Calculated properties

Formula & Space group & Method & Remark & net magnetization [μ_B/atom] \\
\hline
MgNi9Ge2AsO16 & R-3m & r2SCAN+U & the magnetic order is undecided & 0.2 \\